With PBE+D3(BJ), we obtain for PbGeCS (P3m1) a heat of formation of 0.41 eV per atom.

Calculations on TiTaMo$_4$ (Amm2) with AM05 (remark: doubtful: it includes the strain energy of another functional's geometry) yield a heat of formation of -0.11 eV per atom.

Calculations on Sr$_2$Ta$_2$Ir$_4$Ga (C2/m) with PET-MAD-S 1.6 (machine-learned potential) yield a heat of formation of -0.53 eV per atom.

Calculations on Ba$_2$BiTaO$_6$ (P4/mmm) with DFT (LDA) (remark: doubtful: it includes the strain energy of another functional's geometry) yield a heat of formation of -2.77 eV per atom.